DFT results

| Crystal | Symmetry | Case | Method | Remark | E_f [eV atom⁻¹] | lab value |
|---|---|---|---|---|---|---|
| Ba2SrCdTe4 | No. 74 | Imma ordering, 46% unlike pairs | DFT-HSE06 | - | -1.54 | - |
| AgAu5Cu | No. 44 | - | DFT-HSE06 | - | -0.03 | - |
| InFeGaF6 | C2 | - | r2SCAN+rVV10 | - | -2.46 | - |
| KAgC2N2 | R-3m | - | DFT (LDA) | - | 0.06 | KAgC2N2 (P-31c): formation enthalpy -16.3 kJ/mol (298.15 K) |
| Hf3Ir5 | No. 55 | - | DFT-r2SCAN | - | -0.93 | - |
| VCrCl4I2 | No. 12 | - | rVV10 | not the ground state | -1.15 | - |
| TiRhP | No. 62 | - | DFT (LDA) | doubtful: it includes the strain energy of another functional's geometry | -1.27 | - |
| Hf4FeGa | No. 124 | - | SevenNet-0 (machine-learned potential) | - | -0.37 | - |
| ZrTe | P-6m2 | - | vdW-DF-cx | - | -0.93 | - |
| NaYIn2I6 | No. 146 | - | r2SCAN-L | doubtful: it includes the strain energy of another functional's geometry | -1.26 | - |
| Ti2Nb2CrN5 | No. 166 | R-3m ordering, 43% unlike pairs | DFT-PBEsol | - | -1.35 | - |
| Pb4CdTe5 | No. 139 | - | PET-OMAD-S (machine-learned potential) | - | -0.34 | - |
| Nb3Se | Pm-3n | - | DFT-r2SCAN | - | -0.23 | - |
| ScTa3 | No. 225 | - | SevenNet-l3i5 (machine-learned potential) | - | 0.22 | - |
| Sc3AlTe6 | R-3 | - | MACE-MPA-0 (machine-learned potential) | - | -1.01 | - |
| ZnPb2Sn3Te5Se | No. 8 | - | DFT-PBEsol | - | -0.30 | - |
| Y2Ge2O7 | No. 96 | - | OFR2 | doubtful: it includes the strain energy of another functional's geometry | -2.69 | - |
| Hf4TaSe8Te2 | No. 156 | - | vdW-DF-cx | doubtful: it includes the strain energy of another functional's geometry | -1.14 | - |
| FeCo4Pt6Cu | No. 25 | - | SevenNet-l3i5 (machine-learned potential) | - | -0.12 | - |
| Cd5SnSe4Te2 | No. 25 | - | BLYP | doubtful: it includes the strain energy of another functional's geometry | -0.20 | - |
| Ta3V4 | No. 139 | - | DFT-HSE06 | - | 0.02 | - |
| RbKZnTe | No. 216 | - | AM05 | - | -0.44 | - |
| BaSr2Hg4 | Immm | - | PET-OMat-S (machine-learned potential) | - | -0.51 | - |
| MnS5F | No. 5 | - | DFT-HSE06 | doubtful: it includes the strain energy of another functional's geometry | -0.41 | - |